{"compound": "KTlHgSe2", "space_group": "Pccm", "method": "r2SCAN+rVV10", "average Bader volume of K [Å3]": 24.0, "average Bader volume of Tl [Å3]": 36.8, "average Bader volume of Hg [Å3]": 35.7, "average Bader volume of Se [Å3]": 42.2}
{"compound": "ZrV3B4", "space_group": "Pmm2, orthorhombic", "method": "r2SCAN", "average Bader volume of Zr [Å3]": 12.7, "average Bader volume of V [Å3]": 9.8, "average Bader volume of B [Å3]": 9.8}
{"compound": "Pd2CuGa", "space_group": "P4/mmm, tetragonal", "method": "r2SCAN", "average Bader volume of Pd [Å3]": 16.0, "average Bader volume of Cu [Å3]": 11.2, "average Bader volume of Ga [Å3]": 11.7}
{"compound": "C8H19ClGaN", "space_group": "P-1", "method": "r2SCAN+rVV10", "average Bader volume of N [Å3]": 10.4, "average Bader volume of H [Å3]": 6.8, "average Bader volume of Ga [Å3]": 11.3, "average Bader volume of C [Å3]": 9.0, "average Bader volume of Cl [Å3]": 30.9}
{"compound": "Au2ZnSb", "space_group": "C2/m, monoclinic", "method": "r2SCAN", "average Bader volume of Au [Å3]": 21.9, "average Bader volume of Zn [Å3]": 12.5, "average Bader volume of Sb [Å3]": 22.6}
{"compound": "Cu6MnTaSe8", "space_group": "F-43m, cubic", "method": "r2SCAN", "average Bader volume of Cu [Å3]": 14.8, "average Bader volume of Mn [Å3]": 11.1, "average Bader volume of Ta [Å3]": 14.3, "average Bader volume of Se [Å3]": 30.6}
{"compound": "Mg4Au3Bi", "space_group": "R-3m", "method": "r2SCAN", "average Bader volume of Mg [Å3]": 6.3, "average Bader volume of Au [Å3]": 30.7, "average Bader volume of Bi [Å3]": 43.6}
{"compound": "Ti2Mo13", "space_group": "P-1, triclinic", "method": "r2SCAN", "average Bader volume of Ti [Å3]": 9.9, "average Bader volume of Mo [Å3]": 16.5}
{"compound": "ZnMnTa2O8", "space_group": "C2, monoclinic", "method": "r2SCAN+U", "average Bader volume of Zn [Å3]": 9.4, "average Bader volume of Mn [Å3]": 6.7, "average Bader volume of Ta [Å3]": 9.3, "average Bader volume of O [Å3]": 12.0}
{"compound": "Ba2CaAl2Sb4", "space_group": "C2/m, monoclinic", "method": "r2SCAN+rVV10", "average Bader volume of Ba [Å3]": 30.0, "average Bader volume of Ca [Å3]": 14.8, "average Bader volume of Al [Å3]": 11.2, "average Bader volume of Sb [Å3]": 48.0}
{"compound": "Cr3Ga", "space_group": "Pm-3n, cubic", "method": "r2SCAN", "average Bader volume of Cr [Å3]": 13.3, "average Bader volume of Ga [Å3]": 17.4}
{"compound": "Rb2Cu3NiF12", "space_group": "C2, monoclinic", "method": "r2SCAN+U", "average Bader volume of Rb [Å3]": 29.2, "average Bader volume of Cu [Å3]": 7.5, "average Bader volume of Ni [Å3]": 8.5, "average Bader volume of F [Å3]": 14.1}
{"compound": "C14H20CuN4O12Zn", "space_group": "P-1", "method": "r2SCAN+rVV10", "average Bader volume of N [Å3]": 12.8, "average Bader volume of H [Å3]": 4.3, "average Bader volume of Cu [Å3]": 10.1, "average Bader volume of Zn [Å3]": 9.2, "average Bader volume of C [Å3]": 7.2, "average Bader volume of O [Å3]": 16.7}
{"compound": "Na3Ce2AcTe6", "space_group": "C2/m", "method": "r2SCAN+rVV10", "average Bader volume of Na [Å3]": 10.4, "average Bader volume of Ce [Å3]": 22.9, "average Bader volume of Ac [Å3]": 27.1, "average Bader volume of Te [Å3]": 51.5}
{"compound": "Cs3Au2O4", "space_group": "C2, monoclinic", "method": "r2SCAN", "average Bader volume of Cs [Å3]": 35.8, "average Bader volume of Au [Å3]": 23.6, "average Bader volume of O [Å3]": 15.0}
{"compound": "ScInAl2", "space_group": "P4/mmm, tetragonal", "method": "r2SCAN", "average Bader volume of Sc [Å3]": 12.0, "average Bader volume of In [Å3]": 25.2, "average Bader volume of Al [Å3]": 19.0}
{"compound": "SrAu2In6", "space_group": "P4/mmm, tetragonal", "method": "r2SCAN", "average Bader volume of Sr [Å3]": 20.4, "average Bader volume of Au [Å3]": 29.4, "average Bader volume of In [Å3]": 24.8}
{"compound": "Mg2CuIn", "space_group": "Amm2", "method": "r2SCAN", "average Bader volume of Mg [Å3]": 7.4, "average Bader volume of Cu [Å3]": 27.6, "average Bader volume of In [Å3]": 34.8}
{"compound": "NbVCrMn", "space_group": "F-43m", "method": "r2SCAN", "average Bader volume of Nb [Å3]": 15.1, "average Bader volume of V [Å3]": 11.3, "average Bader volume of Cr [Å3]": 13.6, "average Bader volume of Mn [Å3]": 14.8}
{"compound": "SrMg7Ag5", "space_group": "Imm2", "method": "r2SCAN", "average Bader volume of Sr [Å3]": 20.9, "average Bader volume of Mg [Å3]": 10.7, "average Bader volume of Ag [Å3]": 35.5}
{"compound": "MgPd7Au4", "space_group": "P-1, triclinic", "method": "r2SCAN", "average Bader volume of Mg [Å3]": 5.5, "average Bader volume of Pd [Å3]": 16.3, "average Bader volume of Au [Å3]": 17.6}
{"compound": "PuTeO5", "space_group": "Pbcm, orthorhombic", "method": "r2SCAN+rVV10", "average Bader volume of Pu [Å3]": 14.1, "average Bader volume of Te [Å3]": 18.0, "average Bader volume of O [Å3]": 14.4}
{"compound": "CaTiPt2", "space_group": "P4/mmm", "method": "r2SCAN", "average Bader volume of Ca [Å3]": 13.2, "average Bader volume of Ti [Å3]": 9.1, "average Bader volume of Pt [Å3]": 25.7}
{"compound": "C6H8N2O6", "space_group": "C2/c, monoclinic", "method": "r2SCAN+rVV10", "average Bader volume of C [Å3]": 7.2, "average Bader volume of H [Å3]": 2.3, "average Bader volume of O [Å3]": 16.5, "average Bader volume of N [Å3]": 13.8}